| formula | symmetry | system | experiment | theory | shear modulus G [GPa] | modulus of elasticity in tension [GPa] |
|---|---|---|---|---|---|---|
| AlAs (aluminium arsenide) | - | - | shear modulus 42.4 GPa, Young's modulus 116 GPa | r²SCAN | 45 | 113 |
| ReRuRh | Cmcm, #63 | - | - | r²SCAN | 197 | 497 |
| LuScCo6B4 | P6/mmm | no spin | - | r²SCAN | 138 | 346 |
| ScAu2 | I4/mmm | - | - | r²SCAN | 52 | 137 |
| La2Hg3Ga | P6/mmm, #191 | - | - | r²SCAN | 31 | 80 |
| LiNbO3-type FeScO3 | - | - | - | r2SCAN+U | 85.5 | 224 |
| ZrMoSi | Pnma, #62 | - | - | r²SCAN | 107 | 270 |
| Li4WO5 | I4/m, #87 | - | - | r²SCAN | 76 | 178 |
| VNi6Si | P4/mmm, #123 | - | - | r²SCAN | 112 | 290 |
| LiLuS2 | R-3m | - | - | GGA-PBE | 31.5 | 78 |
| U2O5 (uranium pentoxide) | Pbam, #55 | - | - | r2SCAN+rVV10 | 65.3 | 173 |
| FeWN2 | P63/mmc, #194 | - | - | r²SCAN | 104 | 279 |
| NaMgAlO3 | C2/m, #12 | - | - | r²SCAN | 118.2 | 283 |
| LaTiSbO6 | P312, #149 | - | - | r²SCAN | 57 | 150 |
| stannite-type copper cobalt germanium sulfide | - | - | - | GGA-PBE | 35 | 91 |
| ZrNiGe | P63mc | - | - | r²SCAN | 90 | 224 |
| Sc2OTe2 | I4/mmm, #139 | - | - | r2SCAN+rVV10 | 26 | 62 |
| GdZnIn | P63mc, #186 | - | - | GGA-PBE | 44.8 | 108 |
| Lu2Ni2Pb | Immm, #71 | - | - | r²SCAN | 32 | 86 |
| RuBe2 | P-62m | - | - | GGA-PBE | 125 | 309 |
| GdPt3 | Pm-3m, #221 | - | - | r²SCAN | 71 | 189 |
| Li2EuPb | Fm-3m, #225 | - | - | r2SCAN+rVV10 | 27.1 | 64 |
| YNiC2 | Amm2 | - | - | r²SCAN | 104 | 259 |
| Na3TlAg2O6 | C2/m, #12 | - | - | r2SCAN+rVV10 | 38 | 99 |